Within GGA-PBE, trigonal O8 Rb1 S2 Sc1 [P-3] is found to have a mass density of 2.73 g/cc and an atomisation energy per atom of 5.03 eV atom⁻¹. orthorhombic ordered Rb0.5Li0.5F [Cmce] was studied in GGA-PBE, where its mass density equals 3.24 g/cc, its energy above the convex hull of competing phases equals 2 meV atom⁻¹ and its atomisation energy per atom equals 3.97 eV atom⁻¹. Li2B4O7 [C2] was studied in HSE, where its computed band-gap energy equals 6.82 eV. As measured, Li2B4O7 (I41cd) has an optical gap of 7.3 eV (absorption edge). Within r2SCAN+rVV10, rhombohedral silver strontium iodide (Ag2SrI4) [R3m] is found to have a net spin moment of 0.00 μB per atom.